Simulation summary

compound	symmetry	system	functional	remark	result
PbZnS2	P3m1	Cl substituting for S (site 4 of 4), 1 in 16	rVV10	-	substitutional energy -0.07 eV
Ni3Se4O10Cl2	C2/m	Bi substituting for Se, 1 in 8	mBEEF	not the ground state	net spin magnetization integrated over the cell 11 Bohr magnetons; maximum spin magnetic moment on a single atom 1.657 Bohr magnetons
ordered TiIn0.8Ga0.2	P4/mmm	(110) surface, 4.1 Å film	DFT (r2SCAN)	-	mean nearest-neighbour (NN) spacing 2.845 Å; film thickness t from the outermost nuclear positions 2.327 Å; separation of the closest pair of atoms 2.733 Å
TiV2N	P4/nmm	Zr_Ti defect, 1 in 8	DFT (r2SCAN)	-	cell length a 3.048 Å; cell length c 10.17 Å; avg. dopant–NN distance (5 neighbors) 2.212 Å; change in average atomic volume 1.632 %
ordered HfS0.2Se1.6Te0.2	Cm	freestanding sheet, 2 layers	HSE06+D3	-	theoretical Eg^dir 1.733 eV
Y3NiSn5	P31m	In_Sn defect (9-fold site), 1 in 15	rev-vdW-DF2	-	density of states N(E) averaged over approximately EF ± 0.4 eV 0.605 states/eV per atom
BaCaZnP2	Cmc2_1	(100) surface, 4.2 Å film	hybrid DFT (HSE06)	-	theoretical Eg^dir 1.533 eV
HfSnS4	C2/c	sheet, 1 layer	r²SCAN+D3(BJ)	-	electron affinity χ 5.63 eV
InBiTe2	R3m	(11-20) surface, 6.6 Å film	r²SCAN+SOC	-	electron affinity χ 4.23 eV
HfVS2Se2	-	In_V defect in a sheet, 1 in 6	DFT (PBEsol)	doubtful: the cells may be in different spin or electronic states, so their differences needn't come from the stated change	substitutional energy 1.41 eV
Ir8SiO15	P1	middle pair	hybrid DFT (HSE06)	-	density of states N(E) averaged over approximately EF ± 0.4 eV 0.425 states/eV per atom
ε-Fe3Ge	-	Pb_Ge defect, 16.7% Pb	DFT (r2SCAN)	-	density of states N(E) averaged over approximately EF ± 0.4 eV 0.576 states/eV per atom; spin polarisation near the Fermi level -31.33 %; net spin magnetization integrated over the cell 46.65 Bohr magnetons; maximum spin magnetic moment on a single atom 2.690 Bohr magnetons